Formula; Functional; Remark; Dissociation energy at 0 K [eV]
gas-phase dissociation V(OH)(OEt)3⁻ → V(OH)(OEt)2 + OEt⁻; ωB97M-V//ωB97X-D3(BJ); not checked against measurements; 3.26